Calculated properties

## In4 Mg4 Si1 Te12 (space group I-4), Ag interstitial defect (Ag<sub>i</sub>)
r²SCAN+rVV10 results
lattice volume expansion due to a single silver interstitial: 32.8 Å^3
net cell magnetic moment change ΔM for one added Ag atom: 0.00 μ_B

## Na1 S4 Sc1 Se2 Ti2 (space group C2/m), Ag interstitial defect (Ag<sub>i</sub>)
r²SCAN+rVV10 results
lattice volume expansion due to a single silver interstitial: 3.1 Å^3
net cell magnetic moment change ΔM for one added Ag atom: 0.00 μ_B

## Ga8 Pb1 Se20 Zn6 (space group I-4), Ag interstitial defect (Ag<sub>i</sub>)
r²SCAN+rVV10 results
lattice volume expansion due to a single silver interstitial: 31.3 Å^3
net cell magnetic moment change ΔM for one added Ag atom: 1 μ_B

## In2 Se1 Te2 (space group Cc), Ag interstitial defect (Ag<sub>i</sub>)
r²SCAN+rVV10 results
lattice volume expansion due to a single silver interstitial: 18.6 Å^3
net cell magnetic moment change ΔM for one added Ag atom: 0.00 μ_B

## Mg6SnSe8 (space group Fm-3m), interstitial Ag
r²SCAN+rVV10 results
lattice volume expansion due to a single silver interstitial: 9.2 Å^3
net cell magnetic moment change ΔM for one added Ag atom: 0.00 μ_B

## Hf1 Mg4 Te6 (space group P-31m), Ag interstitial defect (Ag<sub>i</sub>)
r²SCAN+rVV10 results
remark: in a cell of 22 atoms
lattice volume expansion due to a single silver interstitial: 10.0 Å^3

## O6 Re1 Ta1 (space group P2<sub>1</sub>), Ag interstitial defect (Ag<sub>i</sub>)
r²SCAN results
lattice volume expansion due to a single silver interstitial: 24.7 Å^3
net cell magnetic moment change ΔM for one added Ag atom: 0.00 μ_B

## O5 Ta1 V1 (space group Pnma), Ag interstitial defect (Ag<sub>i</sub>)
r²SCAN results
lattice volume expansion due to a single silver interstitial: -11.7 Å^3
net cell magnetic moment change ΔM for one added Ag atom: 0.00 μ_B

## Sn4Se3S5 (space group R3m), interstitial Ag
r²SCAN results
lattice volume expansion due to a single silver interstitial: 13.1 Å^3
net cell magnetic moment change ΔM for one added Ag atom: 0.00 μ_B

## ordered In<sub>2</sub>Se<sub>2.5</sub>S<sub>0.5</sub> (space group I-4m2), Ag interstitial defect (Ag<sub>i</sub>)
r²SCAN+rVV10 results
lattice volume expansion due to a single silver interstitial: 0.7 Å^3
net cell magnetic moment change ΔM for one added Ag atom: 0.00 μ_B

## Na3 Se4 V1 (space group P-42<sub>1</sub>c), Ag interstitial defect (Ag<sub>i</sub>)
r²SCAN+rVV10 results
lattice volume expansion due to a single silver interstitial: 30.7 Å^3
net cell magnetic moment change ΔM for one added Ag atom: 1 μ_B

## In2Se2S (space group I41/amd), interstitial Ag
r²SCAN+rVV10 results
lattice volume expansion due to a single silver interstitial: 1.3 Å^3
net cell magnetic moment change ΔM for one added Ag atom: 0.00 μ_B

## S1 Se1 Zr1 (space group F-43m), Ag interstitial defect (Ag<sub>i</sub>)
r²SCAN+rVV10 results
lattice volume expansion due to a single silver interstitial: 8.7 Å^3
net cell magnetic moment change ΔM for one added Ag atom: 0.00 μ_B

## Cr3 In2 O12 (space group R-3), Ag interstitial defect (Ag<sub>i</sub>)
r²SCAN results
lattice volume expansion due to a single silver interstitial: -13.0 Å^3
net cell magnetic moment change ΔM for one added Ag atom: 0.98 μ_B

## In4 S6 Se2 Sn1 (space group R3m), Ag interstitial defect (Ag<sub>i</sub>)
r²SCAN+rVV10 results
lattice volume expansion due to a single silver interstitial: 18.4 Å^3
net cell magnetic moment change ΔM for one added Ag atom: 0.00 μ_B

## Ba2 F7 Tl1 (space group R-3), Ag interstitial defect (Ag<sub>i</sub>)
r²SCAN results
lattice volume expansion due to a single silver interstitial: -2.4 Å^3
net cell magnetic moment change ΔM for one added Ag atom: 0.00 μ_B

## LuTa3O9 (space group P21/m), interstitial Ag
r²SCAN results
lattice volume expansion due to a single silver interstitial: 13.9 Å^3
net cell magnetic moment change ΔM for one added Ag atom: 0.78 μ_B

## Be1 Cd3 Te4 (space group P-43m), Ag interstitial defect (Ag<sub>i</sub>)
r²SCAN+rVV10 results
lattice volume expansion due to a single silver interstitial: 18.1 Å^3
net cell magnetic moment change ΔM for one added Ag atom: 0.00 μ_B

## Mg30 Se32 Sn1 (space group Pm-3m), Ag interstitial defect (Ag<sub>i</sub>)
r²SCAN+rVV10 results
lattice volume expansion due to a single silver interstitial: 5.9 Å^3
net cell magnetic moment change ΔM for one added Ag atom: 0.95 μ_B

## α-quartz GeO2 (space group P3121), interstitial Ag
r²SCAN results
lattice volume expansion due to a single silver interstitial: 24.2 Å^3
net cell magnetic moment change ΔM for one added Ag atom: 0.00 μ_B

## Cd9 Se2 Te7 (space group P-4m2), Ag interstitial defect (Ag<sub>i</sub>)
r²SCAN+rVV10 results
lattice volume expansion due to a single silver interstitial: 35.8 Å^3
net cell magnetic moment change ΔM for one added Ag atom: 0.00 μ_B

## In7 Se4 Te8 Tl1 (space group P1), Ag interstitial defect (Ag<sub>i</sub>)
r²SCAN+rVV10 results
lattice volume expansion due to a single silver interstitial: 13.8 Å^3
net cell magnetic moment change ΔM for one added Ag atom: 0.00 μ_B

## ordered Hg<sub>0.25</sub>Cd<sub>0.75</sub>Te (space group P-43m), Ag interstitial defect (Ag<sub>i</sub>)
r²SCAN+rVV10 results
lattice volume expansion due to a single silver interstitial: 19.3 Å^3
net cell magnetic moment change ΔM for one added Ag atom: 0.00 μ_B

## Cd4 Mg10 Sn1 Te16 (space group Pma2), Ag interstitial defect (Ag<sub>i</sub>)
r²SCAN+rVV10 results
lattice volume expansion due to a single silver interstitial: 25.5 Å^3
net cell magnetic moment change ΔM for one added Ag atom: 0.00 μ_B

## Mg22SnTe24 (space group Amm2), interstitial Ag
r²SCAN results
lattice volume expansion due to a single silver interstitial: 22.0 Å^3
net cell magnetic moment change ΔM for one added Ag atom: 0.00 μ_B

## Hf1 Mg1 Se3 (space group Fddd), Ag interstitial defect (Ag<sub>i</sub>)
r²SCAN+rVV10 results
remark: in a cell of 20 atoms
lattice volume expansion due to a single silver interstitial: 7.8 Å^3

## Cd27 Se8 Te19 (space group F-43m), Ag interstitial defect (Ag<sub>i</sub>)
r²SCAN+rVV10 results
lattice volume expansion due to a single silver interstitial: 17.7 Å^3
net cell magnetic moment change ΔM for one added Ag atom: 0.00 μ_B

## Cd30 S8 Se24 Sn1 (space group P-43m), Ag interstitial defect (Ag<sub>i</sub>)
r²SCAN+rVV10 results
lattice volume expansion due to a single silver interstitial: 19.1 Å^3
net cell magnetic moment change ΔM for one added Ag atom: 0.93 μ_B

## Mg2 Se4 Sn1 (space group P4<sub>1</sub>22), Ag interstitial defect (Ag<sub>i</sub>)
r²SCAN+rVV10 results
remark: in a cell of 28 atoms
lattice volume expansion due to a single silver interstitial: 11.9 Å^3

## ordered CdTe<sub>0.75</sub>Se<sub>0.25</sub> (space group Pmm2), Ag interstitial defect (Ag<sub>i</sub>)
r²SCAN+rVV10 results
lattice volume expansion due to a single silver interstitial: 18.6 Å^3
net cell magnetic moment change ΔM for one added Ag atom: 0.00 μ_B

## Be1 In8 Pb1 Se20 Zn5 (space group I-4), Ag interstitial defect (Ag<sub>i</sub>)
r²SCAN+rVV10 results
lattice volume expansion due to a single silver interstitial: 33.8 Å^3
net cell magnetic moment change ΔM for one added Ag atom: 0.98 μ_B

## Hg1 In2 S6 Sn1 (space group I4<sub>1</sub>/amd), Ag interstitial defect (Ag<sub>i</sub>)
r²SCAN+rVV10 results
lattice volume expansion due to a single silver interstitial: 9.8 Å^3
net cell magnetic moment change ΔM for one added Ag atom: 0.00 μ_B